crystal	space group	system	theory	result
Hg4ZnSe2Te3	R3m	(11-20) biaxial strain, ε = -1%	PET-OMat-S+D3(BJ) (machine-learned potential)	volume 31.2 Å^3/atom
VSnTaS6	P3m1	-	rVV10	wavenumber of the lowest-lying optical phonon at the Brillouin zone centre (negative if imaginary) -117.5 1/cm
Sc2S	P-3m1	+1.2% uniaxial strain parallel to [1-100]	DFT-r2SCAN	lattice constant a 3.570 angstrom; c-axis length 5.729 angstrom; mass per unit volume 3.228 g/cc; average nearest-neighbour interatomic distance 2.564 angstrom; minimum distance from S to its nearest neighbors 2.564 angstrom; maximum distance from S to its first-shell neighbors 2.569 angstrom
Ca2MgAsSb	Cmc21	-	HISS+SOC	computed minimum direct band gap 1.934 eV